First-principles data

r2SCAN+rVV10 run on Y3Pd7Au2 (space group P4/mmm) finished: modulus of elasticity in shear = 62 GPa, elastic modulus = 162 GPa
r2SCAN+rVV10 run on HgInGaTe4 (space group P212121) finished: density ρ = 6.40 g/cm³, energy above the lowest-energy combination of other phases = 9 meV atom⁻¹, E_coh = 2.71 eV/atom